Sc3P2Te (P63/mmc, no. 194) / DFT (r2SCAN) / average Bader volume per Sc atom 11.0 Å³ / average Bader volume per P atom 28.1 Å³ / average Bader volume per Te atom 35.2 Å³
CaLa2Cu3 (P4/mmm, no. 123) / DFT (r2SCAN) / compression modulus 48 GPa
Y8Sn5Bi (I-4) / DFT (r2SCAN) / plasma energy 1.31 eV / root-mean-square Fermi velocity 1.70 ×10⁵ m/s / electrical resistivity times electron MFP 52.4 ×10⁻¹⁶ Ω m² / min. plasma freq. 1.27 eV / Drude plasma energy (maximum over directions) 1.40 eV / resistivity × MFP along the best axis 46.6 ×10⁻¹⁶ Ω m²
Na3CeU2Se6 (C2/m, no. 12) / r²SCAN+rVV10 shifted to the HSE06 gap / refractive index extrapolated to infinite wavelength 2.93 / high-frequency dielectric constant 8.59 / RI at 589 nm 2.08 / Δn (long-wavelength limit) 0.832 / Δn at 589 nm 0.446 / lowest photon energy with direct absorption coefficient α_dir ≥ 1 μm⁻¹ 0.90 eV
Y6MgSi2S14 (P3) / DFT (r2SCAN) / pressure derivative of the band gap -39.3 meV/GPa / theoretical ∂Eg/∂(ln V) 2.82 eV / theoretical change in the smallest direct energy gap per unit volumetric strain 2.03 eV / bulk modulus (K) 71.8 GPa
HgSb2Se2Cl2 (C2/m) / hybrid DFT (HSE06) / theoretical direct gap Eg^dir 1.13 eV / theoretical E_gap with SO coupling 0.98 eV / theoretical minimum direct band gap with spin-orbit coupling 1.07 eV
ruthenium tetraboride (RuB4) (Pmmn, no. 59) / DFT (r2SCAN) / mean atomic volume 8.1 Å³/atom
C7H19Cl2IrOP2 (Pc, no. 7) / r²SCAN+rVV10 / theoretical bandgap 4.29 eV